DFT results

compound	symmetry	system	functional	remark	result
hexagonal Al₉Co₂Nb₈	P-6m2, hexagonal	-	r2SCAN meta-GGA	-	incompressibility 165 GPa
hexagonal B₁₈Ti₈V	P6/mmm, hexagonal	oxygen in an interstitial position (Oᵢ)	r2SCAN meta-GGA	-	Eb of one added O atom -2.06 eV
CdS	P63/mmc	(0001) surface	r2SCAN+rVV10	may be polar	surface formation energy 0.73 J/m2
tetragonal Co₂NZn₂	P4/mmm, tetragonal	-	r2SCAN meta-GGA	-	density 7.89 g cm⁻³; energy relative to competing phases 213 meV per atom; atomization energy per atom 3.28 eV atom⁻¹; density of states at the Fermi level 0.49 per eV per atom
tetragonal HgIn₂S₄Se₂Sn	I4₁/amd, tetragonal	(1 1 2) slab	r2SCAN+rVV10	-	surface formation energy 0.40 J/m2
Na2ThOs4Si4	I4/mmm	-	r2SCAN meta-GGA	-	mean surface energy of the equilibrium morphology 0.60 J/m2; dominant facet family's share of the equilibrium crystal shape (ECS) area 79 %; particle flatness (Wulff model) 7.15; elongation ratio of the Wulff shape 1; sphericity of the Wulff shape 0.53; formation energy of a 5 nm nanoparticle -0.341 eV atom⁻¹
tetragonal Nb₂O₇Sr₃	I4/mmm, tetragonal	-	r2SCAN+rVV10	-	G-modulus 79 GPa; E 205 GPa
ScTiTaOs4Al	P4/mmm	(113) surface	DFT (PBEsol)	-	surface formation energy 3.09 J/m2
cubic Ga₁₂PdY₄	Im-3m, cubic	(2 1 1) slab	r2SCAN meta-GGA	-	surface formation energy 1.21 J/m2
In4SbAs3	Cmcm	(221) surface	r2SCAN+rVV10	-	surface formation energy 0.50 J/m2
Th2CoSi3	Fmmm	-	r2SCAN meta-GGA	-	incompressibility 130 GPa
cubic Cu₃La₃Sb₄	I-43d, cubic	-	r2SCAN meta-GGA	-	density 7.52 g cm⁻³; energy relative to competing phases -6 meV per atom; atomization energy per atom 4.31 eV atom⁻¹